[r2SCAN+rVV10] potassium triborate in P2_12_12_1: density = 2.49 g/cm³, cohesive energy = 6.37 eV/atom
[r2SCAN+U] Yb2VO4 in P21/c: computed band gap = 0.00 eV
[DFT (PBE)] Cu2SO4 in Fddd: volume = 14.5 Å³ per atom
[DFT (r2SCAN)] KMn3AsTe2 in C2/m: density = 4.32 g/cm³, cohesive energy = 3.27 eV/atom
[hybrid DFT (HSE06)] NaMgGaH6 in P-31c: computed least direct gap = 3.16 eV
[r2SCAN+U] CdFeF5 in Immm: formation energy = -2.54 eV per atom
[DFT (r2SCAN)] CsNaPtC2 in P3m1: volume = 25.5 Å³ per atom
[DFT (r2SCAN)] D022 vanadium trialuminide, (100) slab: surface energy = 2.10 J/m²
[DFT (r2SCAN)] Cs3Li2F5 in I2_13: density = 4.18 g/cm³, energy above competing phases = 95 meV/atom, cohesive energy = 3.85 eV/atom
[r2SCAN+rVV10] Ca2Al2Se5 in P2_1: formation energy = -1.53 eV per atom
[r2SCAN+U] Cs2Co2O5 in P-43m: formation energy = -1.15 eV per atom
[DFT (r2SCAN)] Sr3CrN3 in P6_3/m: density = 4.33 g/cm³, energy above competing phases = -44 meV/atom, cohesive energy = 4.30 eV/atom, states at Fermi level = 0.124 per eV per atom